DFT results

Ag2GeTe3 (space group Cc), Si-for-Ge substitution, substituted fraction x = 1/6
functional: HSE
remark: doubtful: it includes the strain energy of another functional's geometry
substitution energy: -0.08 eV

A15 V3Pt (space group Pm-3n), Cu substituting for Pt, 1 in 8
functional: PET-OMat-S (machine-learned potential)
substitution energy: 1.81 eV